Calculations on cubic Cs2CrBr6 [Fm-3m, #225] with GGA-PBEsol yield an atomic volume of 32.1 Å³ per atom. Calculations on orthorhombic CdZn4S2Se3 [Imm2, #44] (-1% biaxial strain in the (100) plane) with HSE06 yield an atomic volume of 22.6 Å³ per atom.